DFT results

At the DFT-r2SCAN level, the 193Ir Mössbauer resonance in V6RhIr (Pm-3, #200) shows an Ir IS vs. Ir metal of 2.42 mm/s and a quadrupole splitting ΔEQ of Ir of 0.00 mm/s.
At the DFT-r2SCAN level, the 193Ir Mössbauer resonance in Co2IrPt3 (Cmmm, #65) shows an Ir IS vs. Ir metal of -0.45 mm/s.
According to DFT-r2SCAN, the 193Ir Mössbauer resonance in Y2Zr3Ir2 (C2/m, #12) has an Ir IS vs. Ir metal of 2.74 mm/s.
At the DFT-r2SCAN level, the 193Ir Mössbauer resonance in Y4IrAg3 (R-3m, #166) shows an Ir IS vs. Ir metal of 1.97 mm/s.
According to DFT-r2SCAN, the 193Ir Mössbauer resonance in Ni4IrPt3 (C2/m, #12) has an Ir IS vs. Ir metal of 0.17 mm/s.
According to DFT-r2SCAN, the 193Ir Mössbauer resonance in Sc6IrPd5 (Cmmm, #65) has an Ir IS vs. Ir metal of 2.13 mm/s.
According to DFT-r2SCAN, the 193Ir Mössbauer spectrum of Hf3Rh2Ir (P-3m1) has an Ir IS vs. Ir metal of 2.17 mm/s.
According to DFT-r2SCAN, the 193Ir Mössbauer resonance in Y4Ir2Ag (R-3m, #166) has an Ir IS vs. Ir metal of 2.20 mm/s.
At the DFT-r2SCAN level, the 193Ir Mössbauer resonance in Ti2Ta8Ir (C2/m, #12) shows an Ir IS vs. Ir metal of 1.38 mm/s.
According to DFT-r2SCAN, the 193Ir Mössbauer resonance in MnNi2Ir (I-4m2, #119) has an Ir IS vs. Ir metal of 1.07 mm/s.
At the DFT-r2SCAN level, the 193Ir Mössbauer resonance in Hf2Ir6B (Fm-3m, #225) shows an Ir IS vs. Ir metal of 0.13 mm/s.
According to DFT-r2SCAN, the 193Ir Mössbauer resonance in Rh3IrZn4 (P4/mmm, #123) has an Ir IS vs. Ir metal of -1.10 mm/s.
According to DFT-r2SCAN, the 193Ir Mössbauer spectrum of GdOsIrSi2 (I-4m2) has an Ir IS vs. Ir metal of 0.02 mm/s.
According to DFT-r2SCAN, the 193Ir Mössbauer spectrum of EuIrIn4 (Pmma) has an Ir IS vs. Ir metal of -0.40 mm/s.
At the DFT-r2SCAN level, the 193Ir Mössbauer resonance in MoNiIr2 (Pmmn, #59) shows an Ir IS vs. Ir metal of 0.91 mm/s.
According to DFT-r2SCAN, the 193Ir Mössbauer resonance in YTi2CoIr (I4mm, #107) has an Ir IS vs. Ir metal of 2.90 mm/s.